Q: What does LDA give for polar Pca2₁ Hf$_{0.5}$Zr$_{0.5}$O$_2$ with cation-site Sc and anion-site Cl fractions of 6.25% and 3.12% respectively (unstressed, disorder represented by a single Hf$_{15}$Zr$_{15}$Sc$_2$O$_{62}$Cl$_2$ quasirandom cell) (remark: not checked against measurements)?
A: The direction-averaged optical permittivity is 5.38.

Task: estimate the LDA result for polar o-Hf$_{0.5}$Zr$_{0.5}$O$_2$ co-doped on the cation sublattice with La (9.38%) and V (9.38%) (unstressed, disorder represented by a single Hf$_{13}$Zr$_{13}$La$_3$V$_3$O$_{64}$ quasirandom cell) (remark: not checked against measurements).
Answer: direction-averaged optical permittivity 5.61

Q: What does PBEsol give for t-phase HfO$_2$ (P42/nmc) with 12.5% Ho (cation-site basis) and 3.12% compensating O vacancies (O-site basis) (unstressed, disorder represented by a single Hf$_{28}$Ho$_4$O$_{62}$ quasirandom cell) (remark: not checked against measurements; the tetragonal cell is distorted, and is tetragonal only on average; the cell is held, and may deform if free)?
A: The direction-averaged optical permittivity is 5.04.

Task: estimate the HSE06 result for Y-substituted m-phase Hf$_{0.25}$Zr$_{0.75}$O$_2$ (P21/c) with an Y cation fraction of 6.25% and a compensating O-vacancy fraction of 1.56% (unstressed, disorder represented by a single Zr$_{23}$Hf$_7$Y$_2$O$_{63}$ quasirandom cell) (remark: not checked against measurements).
Answer: direction-averaged optical permittivity 4.37

Q: What does LDA give for the P21/c monoclinic phase of HfO$_2$ with Y dopants on 6.25% of cation sites and V co-dopants on 6.25% (unstressed, disorder represented by a single Hf$_{28}$Y$_2$V$_2$O$_{64}$ quasirandom cell) (remark: not checked against measurements)?
A: The direction-averaged optical permittivity is 5.33.

Task: estimate the HSE06 result for monoclinic (P21/c) HfO2 with Y on 3.12% of the cation sites and V on 3.12% of the cation sites (stress-free, one quasi-random Hf30YVO64 cell) (remark: not checked against measurements).
Answer: direction-averaged optical permittivity 4.32

Task: estimate the r2SCAN+rVV10 result for t-phase Hf$_{0.75}$Zr$_{0.25}$O$_2$ (P42/nmc) with 3.12% Mg (cation-site basis) and 1.56% compensating O vacancies (O-site basis) (unstressed, disorder represented by a single Hf$_{23}$Zr$_8$MgO$_{63}$ quasirandom cell) (remark: not checked against measurements).
Answer: direction-averaged optical permittivity 4.79

Q: What does PBEsol give for polar orthorhombic (Pca21) Hf0.5Zr0.5O2 with Ca on 6.25% of the cation sites and Ta on 12.5% of the cation sites (stress-free, one quasi-random Hf13Zr13Ta4Ca2O64 cell) (remark: not checked against measurements)?
A: The direction-averaged optical permittivity is 5.36.

Task: estimate the HSE06 result for the P21/c monoclinic phase of HfO$_2$ with Si dopants on 6.25% of cation sites and Sn co-dopants on 6.25% (unstressed, disorder represented by a single Hf$_{28}$Si$_2$Sn$_2$O$_{64}$ quasirandom cell) (remark: not checked against measurements).
Answer: direction-averaged optical permittivity 4.20

Task: estimate the PBEsol result for the tetragonal polymorph of Hf$_{0.5}$Zr$_{0.5}$O$_2$ (P42/nmc) with titanium replacing 12.5% of the host cations (Hf$_{14}$Zr$_{14}$Ti$_4$O$_{64}$ SQS supercell, one configuration, matched to the polar phase's (111) plane at -2% biaxial strain, own lowest-energy orientation) (remark: not checked against measurements; the tetragonal cell is distorted, and is tetragonal only on average).
Answer: direction-averaged optical permittivity 5.51

Task: estimate the HSE06 result for lanthanum and chlorine co-doped monoclinic Hf$_{0.5}$Zr$_{0.5}$O$_2$ (P21/c) with cation-site and anion-site dopant fractions of 6.25% and 3.12% respectively (unstressed, disorder represented by a single Hf$_{15}$Zr$_{15}$La$_2$O$_{62}$Cl$_2$ quasirandom cell) (remark: not checked against measurements).
Answer: direction-averaged optical permittivity 4.44

Q: What does r2SCAN+rVV10 give for the P21/c monoclinic phase of ZrO$_2$ with Y dopants on 6.25% of cation sites and V co-dopants on 6.25% (unstressed, disorder represented by a single Zr$_{28}$Y$_2$V$_2$O$_{64}$ quasirandom cell) (remark: not checked against measurements)?
A: The direction-averaged optical permittivity is 5.01.

Task: estimate the r2SCAN result for polar o-Hf$_{0.5}$Zr$_{0.5}$O$_2$ co-doped on the cation sublattice with Al (3.12%) and P (3.12%) (unstressed, disorder represented by a single Hf$_{15}$Zr$_{15}$AlPO$_{64}$ quasirandom cell) (remark: not checked against measurements).
Answer: direction-averaged optical permittivity 4.73

Q: What does LDA give for the tetragonal polymorph of HfO$_2$ (P42/nmc) with tin replacing 6.25% of the host cations (Hf$_{30}$Sn$_2$O$_{64}$ SQS supercell, one configuration, matched to the polar phase's (001) plane at 0% biaxial strain, own lowest-energy orientation) (remark: not checked against measurements; the tetragonal cell is distorted, and is tetragonal only on average)?
A: The direction-averaged optical permittivity is 5.12.

Task: estimate the HSE06 result for P21/c-phase HfO$_2$ with 3.12% of cation sites Al, 3.12% of cation sites Y and 1.56% of O sites vacant to compensate charge (unstressed, disorder represented by a single Hf$_{30}$AlYO$_{63}$ quasirandom cell) (remark: not checked against measurements).
Answer: direction-averaged optical permittivity 4.20

Task: estimate the r2SCAN+rVV10 result for tetragonal HfO$_2$ (P42/nmc) with cation sites 3.12% occupied by Mg and O sites 1.56% vacant for compensation and 3.12% vacant uncompensated (unstressed, disorder represented by a single Hf$_{31}$MgO$_{61}$ quasirandom cell) (remark: not checked against measurements; the tetragonal cell is distorted, and is tetragonal only on average; the cell is held, and may deform if free; the atoms moved further after the cell was relaxed, which leaves some stress).
Answer: direction-averaged optical permittivity 4.99

Q: What does r2SCAN+rVV10 give for monoclinic (P21/c) HfO2 with Ca on 3.12% of the cation sites and W on 3.12% of the cation sites (stress-free, one quasi-random Hf30CaWO64 cell) (remark: not checked against measurements)?
A: The direction-averaged optical permittivity is 4.64.

Task: estimate the HSE06 result for polar Pca2₁ Hf$_{0.5}$Zr$_{0.5}$O$_2$ with cation-site Y and anion-site F fractions of 3.12% and 1.56% respectively (unstressed, disorder represented by a single Zr$_{16}$Hf$_{15}$YO$_{63}$F quasirandom cell) (remark: not checked against measurements).
Answer: direction-averaged optical permittivity 4.51

Q: What does r2SCAN give for polar o-ZrO$_2$ co-doped on the cation sublattice with Ba (6.25%) and Ta (12.5%) (unstressed, disorder represented by a single Zr$_{26}$Ta$_4$Ba$_2$O$_{64}$ quasirandom cell) (remark: not checked against measurements)?
A: The direction-averaged optical permittivity is 5.09.

Q: What does r2SCAN give for the P21/c monoclinic phase of ZrO$_2$ with Ge dopants on 6.25% of cation sites and Ti co-dopants on 6.25% (unstressed, disorder represented by a single Zr$_{28}$Ge$_2$Ti$_2$O$_{64}$ quasirandom cell) (remark: not checked against measurements)?
A: The direction-averaged optical permittivity is 4.91.

Q: What does r2SCAN+rVV10 give for monoclinic (P21/c) Hf0.5Zr0.5O2 with Eu on 12.5% of the cation sites and compensating vacancies on 3.12% of the O sites (stress-free, one quasi-random Hf14Zr14Eu4O62 cell) (remark: not checked against measurements)?
A: The direction-averaged optical permittivity is 4.62.

Task: estimate the r2SCAN result for (La, Mo)-codoped t-ZrO$_2$ (P42/nmc) with dopants on 12.5% and 6.25% of cation sites, respectively (unstressed, disorder represented by a single Zr$_{26}$La$_4$Mo$_2$O$_{64}$ quasirandom cell) (remark: not checked against measurements; the tetragonal cell is distorted, and is tetragonal only on average).
Answer: direction-averaged optical permittivity 5.03

Task: estimate the LDA result for polar o-HfO$_2$ co-doped on the cation sublattice with La (6.25%) and W (3.12%) (unstressed, disorder represented by a single Hf$_{29}$La$_2$WO$_{64}$ quasirandom cell) (remark: not checked against measurements).
Answer: direction-averaged optical permittivity 5.25

Task: estimate the r2SCAN result for t-phase HfO$_2$ (P42/nmc) with 6.25% Lu (cation-site basis) and 1.56% compensating O vacancies (O-site basis) (Hf$_{30}$Lu$_2$O$_{63}$ SQS supercell, one configuration, matched to the polar phase's (111) plane at 0% biaxial strain, own lowest-energy orientation) (remark: not checked against measurements; the tetragonal cell is distorted, and is tetragonal only on average).
Answer: direction-averaged optical permittivity 4.65

Task: estimate the r2SCAN result for the P21/c monoclinic phase of ZrO$_2$ with Ca dopants on 6.25% of cation sites and Ta co-dopants on 12.5% (unstressed, disorder represented by a single Zr$_{26}$Ta$_4$Ca$_2$O$_{64}$ quasirandom cell) (remark: not checked against measurements).
Answer: direction-averaged optical permittivity 4.86